First-principles data

Ba2MnB2O6 [C2/m], spins ferromagnetic by DFT (r2SCAN) (remark: doubtful) => orientationally averaged effective hole mass (harmonic average) 1.898 m_e
CB4Cl6O [R3m], at 1 GPa by HSE06+D3 (remark: doubtful) => orientationally averaged effective hole mass (harmonic average) 3.714 m_e
BiSe2 (bismuth diselenide) [P-1], at 4 GPa by GAM (remark: doubtful: the gap is so narrow that the bands may be inverted) => orientationally averaged effective hole mass (harmonic average) 0.210 m_e
C5FeO5 [C2/c] by rVV10 (remark: doubtful) => orientationally averaged effective hole mass (harmonic average) 5.857 m_e
Cd3Be5Se4Te4 [R3m] by DFT (r2SCAN) => orientationally averaged effective hole mass (harmonic average) 0.411 m_e
C18H16O4S2 [P21/c], at 4 GPa by rVV10 (remark: doubtful: the cell isn't fully relaxed) => orientationally averaged effective hole mass (harmonic average) 2.163 m_e
quartz-type germania, +1.5% uniaxial strain along [1-100], other dimensions held by DFT-PBEsol (remark: doubtful) => orientationally averaged effective hole mass (harmonic average) 5.314 m_e
Li2TlICl2 [I-42m] by DFT-PBEsol => orientationally averaged effective hole mass (harmonic average) 1.104 m_e
C7H6ClNO2 [P-1], at 4.5 GPa by rVV10 => orientationally averaged effective hole mass (harmonic average) 2.572 m_e
beta-gallium(II) sulfide [P63/mmc], -1.5% uniaxial strain along [11-20] by r2SCAN+D4 => orientationally averaged effective hole mass (harmonic average) 0.545 m_e
GaAl7P2As6 [Pm], +1% biaxial strain in the (100) plane by TASK => orientationally averaged effective hole mass (harmonic average) 0.342 m_e
CdIn2SiO6 [R3], +4.5% uniaxial strain along [0001], other dimensions held by DFT (r2SCAN) (remark: doubtful) => orientationally averaged effective hole mass (harmonic average) 2.475 m_e
RbNiO6I [P312] by hybrid DFT (HSE06) (remark: doubtful) => orientationally averaged effective hole mass (harmonic average) 8.479 m_e
magnesium copper silver iodide MgCuAgI4 [Aem2] by DFT (r2SCAN) => orientationally averaged effective hole mass (harmonic average) 1.011 m_e, energy difference ΔE with respect to the I-4 ordered configuration 2.113 meV per atom
BaSrLaTaO6 [Cm], +3% uniaxial strain along [001], other dimensions held by DFT (r2SCAN) (remark: doubtful) => orientationally averaged effective hole mass (harmonic average) 3.151 m_e
Li6PO5I [F-43m], +1% biaxial strain in the (001) plane by DFT-PBEsol (remark: doubtful) => orientationally averaged effective hole mass (harmonic average) 2.935 m_e
ZnSb2O6 [P-31m] by DFT (LDA) (remark: doubtful) => orientationally averaged effective hole mass (harmonic average) 3.073 m_e
Cd4Hg2S5Se [P3m1] by mBJ => orientationally averaged effective hole mass (harmonic average) 0.426 m_e
cubic barium zirconate [Pm-3m], -2% biaxial strain in the (110) plane by GLLB-SC => orientationally averaged effective hole mass (harmonic average) 1.365 m_e
Mg2InSbO6 [R3] by optPBE-vdW (remark: doubtful) => orientationally averaged effective hole mass (harmonic average) 3.461 m_e
magnesium zinc selenide MgZnSe2 [R3m] by mTASK => orientationally averaged effective hole mass (harmonic average) 0.504 m_e
C10H10O4S2 [P-1] by SCAN => orientationally averaged effective hole mass (harmonic average) 1.684 m_e
LiFeBr2I2 [C2], +0.75% biaxial strain in the (001) plane by DFT (r2SCAN) (remark: doubtful) => orientationally averaged effective hole mass (harmonic average) 2.059 m_e
yttrium lutetium titanium oxide YLuTi2O7 [C2] by LMBJ (remark: doubtful) => orientationally averaged effective hole mass (harmonic average) 2.916 m_e